Computed values

TlNiTcF6 (Imma) by r²SCAN+U -> density of states effective mass for electrons 7.8 m_e, Nc at 300 K 5.5e+20 cm^-3, ΔE to next CB (same spin) 0.05 eV, hole mass 22 m_e, DOS effective mass m*_DOS (holes) 16 m_e, valence band effective density of states Nv at 300 K 1.6e+21 cm^-3
rhombohedral B2 O6 Sr1 Th1 (R-3, No. 148) by r²SCAN -> density of states effective mass for electrons 0.58 m_e, Nc at 300 K 1.1e+19 cm^-3, energy of the next conduction band above the lowest one 0.05 eV, hole mass 3.7 m_e, DOS effective mass m*_DOS (holes) 3.7 m_e, valence band effective density of states Nv at 300 K 1.8e+20 cm^-3
rhombohedral Cr2S3 (R-3, No. 148) by r²SCAN -> density of states effective mass for electrons 1.2 m_e, Nc at 300 K 3.2e+19 cm^-3, ΔE to next CB (same spin) 0.00 eV, separation between the spin-up and spin-down conduction band minima 0.53 eV, hole mass 1.2 m_e, DOS effective mass m*_DOS (holes) 1.5 m_e
monoclinic C16H10F4O2S2 (C2/c, No. 15) by r²SCAN+rVV10 -> density of states effective mass for electrons 8.1 m_e, Nc at 300 K 5.8e+20 cm^-3, energy of the next conduction band above the lowest one 0.00 eV, hole mass 4.0 m_e, DOS effective mass m*_DOS (holes) 9.1 m_e, valence band effective density of states Nv at 300 K 6.8e+20 cm^-3